First-principles data

compound  symmetry  system  theory  remark  result
Ta8NiC4S8  R-3m, #166  -  DFT (r2SCAN)  doubtful  mean atomic volume 15.3 Å3/atom
ZrTi5S8  Cmmm, #65  -3% uniaxial strain along [001]  GFN1-xTB (tight binding)  -  mean atomic volume 17.2 Å3/atom
TaPt6Ga  P4/mmm, #123  -  DFT (r2SCAN)  -  length of lattice vector a 3.950 Å; c-axis length 7.858 Å; calculated density 19.25 g/cc; mean nearest-neighbor separation 2.770 Å
InAu2Sb  P4/mmm, #123  -  MN15-L  -  average DOS within approximately ±0.2 eV of the Fermi level 0.412 states/eV per atom; average electron speed at the Fermi level 10.48 10⁵ m/s
MoTaS4  P-6m2, #187  -  LDA (VWN)  -  average DOS within approximately ±0.2 eV of the Fermi level 0.409 states/eV per atom
Mg2MnIBr5  Cm, #8  spins alternating (010) planes  PBEsol0  -  calculated Eg 5.21 eV
Ru4Pd5  I4/mmm, #139  -  DFT (LDA)  -  average DOS within approximately ±0.2 eV of the Fermi level 1.407 states/eV per atom
HfFeRhIn  P-42m, #111  -  MACE-MPA-0 (machine-learned potential)  -  aggregate shear-wave velocity VS 2.312 km s⁻¹; θD from the mean sound velocity 304.1 K